Task: estimate the r2SCAN+rVV10 result for one Cs atom on free-standing graphene with a divacancy whose 4 rim atoms are replaced by N (where it lands) (remark: the spin state depends on the k-mesh).
Answer: Hirshfeld magnetic moment of Cs 0.01 Bohr magnetons and net spin moment 0.99 Bohr magnetons